DFT results

ωB97M-V//ωB97X-D3(BJ) predicts that the electron-induced dipolar dissociation of gaseous HOI into H⁻ and IO⁺ (remark: not checked against measurements) has a thermochemical threshold Eth(0 K) of 13.19 eV.
CCSD(T)//ωB97X-D3(BJ) predicts that the gas-phase electron-impact dissociative ionization MnBr3 + e⁻ → Br⁺ + MnBr2 + 2e⁻ (remark: not checked against measurements) has a thermochemical threshold Eth(0 K) of 12.64 eV.